DFT results

PbSeS (space group P2/m, #10); DFT (r2SCAN); average volume per atom: 29.9 Å^3/atom
MnCo₅Tl₆ (space group Cmmm, #65), +2% biaxial strain in the (001) plane; DFT (PBEsol); average volume per atom: 16.4 Å^3/atom
NbCu₄ (space group R-3m, #166); DFT (r2SCAN); average volume per atom: 13.1 Å^3/atom
WMo (space group Cmm2, #35), +2% biaxial strain in the (001) plane; PET-OMat-S (machine-learned potential); average volume per atom: 16.4 Å^3/atom
RuIr3O8 (space group Immm), -3% biaxial strain in the (100) plane; PET-MAD-S 1.6 (machine-learned potential); average volume per atom: 10.1 Å^3/atom
Ta₃Nb₄Fe (space group P4/mmm, #123), spins alternating (001) planes; DFT (PBEsol) (remark: doubtful: differences from other cells or methods may come from unequal k-meshes, smearings or other settings); average volume per atom: 16.6 Å^3/atom
Fe3Co (space group Immm), +1.5% biaxial strain in the (010) plane; DFT (PBEsol); average volume per atom: 11.3 Å^3/atom
MgHg₃STe₃ (space group R3m, #160); PET-OMat-S (machine-learned potential); average volume per atom: 33.8 Å^3/atom